First-principles data

## hydroxylated (101) face of α-cristobalite SiO2 with 4.9 OH nm⁻² present as single silanols, band of the O-C stretch of CH3 bonded to O (mixed with the Hf-O stretch of O bonded to C and Hf; the highest in wavenumber of 3 such; one mode per cell) at the reacting site before the step O-Hf(OMe)3* → O-HfH(OMe)2* + H2C=O (earlier: Hf(OMe)4 monomer binds at O-H and loses OMe as MeOH), 1.6 nm² surface cell
rev-vdW-DF2 results
remark: not checked against measurements
IR intensity per cell from the dynamic dipole normal to the surface: 150 km/mol